First-principles data

Compound, System, Theory, Remark, Result
regular Si-N bond near the interface of Si3N4 on the polar faces of GaN, "1.1 Å into the amorphous Si3N4 from interface 2, the N face, (000-1), of GaN against Si3N4, total charge 0, reaction: Si-N + H2O → Si-OH + H-N", r²SCAN, "one path at one site in one model; the bonds that change differ from those named; an end point may not be fully relaxed; may include a change elsewhere in the stack; more than one step, with one saddle converged; not checked against measurements", activation energy of the forward reaction 1.65 eV
nitrogen dangling bond with two N–Si back bonds near the interface between SiO2 and Si3N4, "4.9 Å into the amorphous Si3N4 from interface 1, total charge 0, reaction: N-H → bare N + H on a nearby anion", RPBE, one path at one site in one model; not checked against measurements, "activation energy of the forward reaction 1.95 eV; backward barrier 0.32 eV; reaction energy, ΔE 1.62 eV"
a regular O atom near the interface of amorphous HfO2 on amorphous InGaZnO4, "3.1 Å into the amorphous HfO2 from interface 1, total charge +1, reaction: O-H → H on another O, sought towards the channel's middle", r²SCAN, one path at one site in one model; not checked against measurements, "activation energy of the forward reaction 0.17 eV; backward barrier 0.60 eV; reaction energy, ΔE -0.43 eV"
"Si DB with three O nearest neighbours near the interface of SiO2/4H-SiC, polar faces", "4.6 Å into the amorphous SiO2 from interface 1, the Si face, (0001), of 4H-SiC against SiO2, total charge 0, reaction: Si-Cl + H2O → Si-OH + HCl", RPBE, one path at one site in one model; an end point may not be fully relaxed; a higher saddle may be missing; not checked against measurements, activation energy of the forward reaction 1.10 eV
"SiO2 on strained Si0.75Ge0.25(001), lattice-matched in-plane to Si", "Si dangling bond (backed by two Si and one Ge, a centre of the Pb family) near the interface, 0.9 Å into the Si0.75Ge0.25 from interface 1, total charge 0, reaction: Si• + HF → Si-F + H", RPBE, "one path at one site in one model; the released atom ends up bonded, not free; not checked against measurements", activation energy of the forward reaction 1.37 eV
an O dangling bond (backed by one Si) near the interface of SiO2 on Si(001), "3.8 Å into the amorphous SiO2 from interface 1, total charge 0, reaction: O-H + H′2 → O-H′ + HH′", HISS, one path at one site in one model; the reactants have a lower arrangement; the same calculation in HSE06 missed its lab check, "activation energy of the forward reaction 3.01 eV; reaction energy, ΔE -0.07 eV"
threefold-coordinated Si atom (Si_3≡Si•) near the interface of HfO2/SiO2 on Si(001), "0.6 Å into the Si from interface 4, the lower (001) face of Si against SiO2, total charge 0, reaction: Si• + H2O → Si-OH + H", LC-ωPBE, "one path at one site in one model; the released atom ends up bonded, not free; not checked against measurements", "activation energy of the forward reaction 1.40 eV; backward barrier 1.07 eV; reaction energy, ΔE 0.33 eV"
a regular Si-Si bond near the interface of SiO2 on Si0.5Ge0.5(001) strained to Si, "1.6 Å into the Si0.5Ge0.5 from interface 1, total charge 0, reaction: Si-Si + H2 → Si-H + H-Si", RPBE, one path at one site in one model; the reactants have a lower arrangement; not checked against measurements, "activation energy of the forward reaction 1.46 eV; reaction energy, ΔE 0.12 eV"
regular O atom near the a-Al2O3/a-InGa3Zn2O8 interface, "1.1 Å into the amorphous InGa3Zn2O8 from interface 1, total charge +1, reaction: O-H → H on another O, sought towards the channel's middle", r²SCAN, one path at one site in one model; an end point may not be fully relaxed; not checked against measurements, "activation energy of the forward reaction 0.03 eV; backward barrier 0.03 eV; reaction energy, ΔE 0.00 eV"
N dangling bond (backed by two Si) near the interface of Si3N4 on Si(001), "0.1 Å into the amorphous Si3N4 from interface 1, total charge +1, reaction: N-H → bare N + H in a nearby bond", HSE06, "one path at one site in one model; a carrier stays in the bands, so the reacting atoms have another charge; not checked against measurements", "activation energy of the forward reaction 2.53 eV; backward barrier 0.75 eV; reaction energy, ΔE 1.78 eV"
an N dangling bond (backed by three Ga) near the interface of Si3N4 on the polar faces of Al0.25Ga0.75N, "0.9 Å into the Al0.25Ga0.75N from interface 2, the N face, (000-1), of Al0.25Ga0.75N against Si3N4, total charge 0, reaction: N• + H2 → N-H + H", RPBE, "one path at one site in one model; the released atom ends up bonded, not free; the start is hardly a minimum; no saddle lies above both ends; not checked against measurements", activation energy of the forward reaction 0.00 eV
an O vacancy near the interface of amorphous Al2O3 on amorphous InGaZn4O7, "0.2 Å into the amorphous Al2O3 from interface 1, total charge 0, reaction: the O vacancy + H2 → 2 H on its cations", HSE06, one path at one site in one model; not checked against measurements, "activation energy of the forward reaction 0.62 eV; backward barrier 1.47 eV; reaction energy, ΔE -0.84 eV"
Si4O5N2/Si(001), "Si dangling bond (backed by three Si, a centre of the Pb family) near the interface, 0.9 Å into the Si from interface 1, total charge 0, reaction: Si-H + HF → Si-F + H2", RPBE, one path at one site in one model; the reactants have a lower arrangement; not checked against measurements, "activation energy of the forward reaction 1.08 eV; reaction energy, ΔE -0.71 eV"
O vacancy near the interface of monoclinic-phase HfO2(001) on an amorphous SiO2 layer, "2.2 Å into the amorphous SiO2 from interface 1, total charge 0, reaction: Si-Si + H2O → Si-OH + H-Si", HISS, one path at one site in one model; a route with other bond changes is lower; an end point may not be fully relaxed; not checked against measurements, activation energy of the forward reaction 1.70 eV; backward barrier 2.81 eV
near-interface oxygen vacancy in a-Al2O3/a-InGaZnO4, "1.4 Å into the amorphous Al2O3 from interface 2, total charge 0, reaction: the O vacancy + H2 → 2 H on its cations", RPBE, one path at one site in one model; not checked against measurements, "activation energy of the forward reaction 1.40 eV; backward barrier 1.73 eV; reaction energy, ΔE -0.33 eV"
Ge dangling bond back-bonded to two Ge and one O near the GeO2/Ge(001) interface, "0.9 Å into the Ge from interface 1, total charge 0, reaction: Ge-H + H′2 → Ge-H′ + HH′", r²SCAN, "one path at one site in one model; an end point may not be fully relaxed; more than one step, with one saddle converged; not checked against measurements", activation energy of the forward reaction 2.48 eV